DFT results

compound & symmetry & system & functional & remark & surface energy [J/m2] \\
\hline
CuPt-ordered In$_{0.5}$Al$_{0.5}$P & - & (11$\bar{2}$0) surface plane, 8.1 Å film & rVV10 & doubtful: it includes the strain energy of another functional's geometry & 0.85 \\
NiSi & Pmmn, no. 59 & (001) surface plane, 9.4 Å film & DFT-LDA & doubtful: it includes the strain energy of another functional's geometry & 2.23 \\
ordered Mg$_{0.5}$Zn$_{0.5}$O & P4/mmm, no. 123 & (110) surface plane, 4.3 Å film & DFT (PBE) & - & 0.71 \\
BiPdPtSb & P3m1, no. 156 & (11$\bar{2}$0) surface plane, 4.2 Å film & DFT (PBEsol) & - & 0.62 \\
Ga3B2As4Sb & R3m & (11-20) surface, 7.7 Å film & MACE-MPA-0+D3(BJ) (machine-learned potential) & - & 0.47 \\
loellingite As$_{2}$Fe & - & (100) surface plane, 7.9 Å film & r2SCAN meta-GGA & - & 2.27 \\
Ga3AlN4 & Cm & (010) surface, 8.0 Å film & WC & doubtful: it includes the strain energy of another functional's geometry & 2.05 \\
CuP$_{2}$ & P2$_{1}$/c, no. 14 & (001) surface plane, 13.9 Å film & PBE+D3(BJ) & doubtful: it includes the strain energy of another functional's geometry & 1.68 \\